CuInSiTe₄ (I-4) by r2SCAN+rVV10 -> lattice thermal conductivity along a at 300 K by the Boltzmann equation in r2SCAN 3.73 W/(m K), lattice thermal conductivity along b at 300 K by the Boltzmann equation in r2SCAN 3.73 W/(m K), lattice thermal conductivity along c at 300 K by the Boltzmann equation in r2SCAN 5.26 W/(m K), free path beyond which half of the heat is carried at 300 K by the Boltzmann equation in r2SCAN 88.7 nm, mean lattice thermal conductivity with one isotope of each element at 300 K by the Boltzmann equation in r2SCAN 4.30 W/(m K), share of the heat-carrying phonons' scattering that is by four-phonon collisions at 300 K by the Boltzmann equation in r2SCAN 11.5 %
CdMoN₂ (P6₃/mmc) by DFT (r2SCAN) -> bulk modulus 226 GPa
K2MgS2 (Ibam), (130) surface by DFT (r2SCAN) -> surface energy 0.33 J/m2
Ca₃YMn₃O₃(BO₃)₄ (Pm) by r2SCAN+U -> largest atomic moment 3.31 μB, magnetisation 0.49 T, lead of parallel spins over the best other order 1 meV per magnetic atom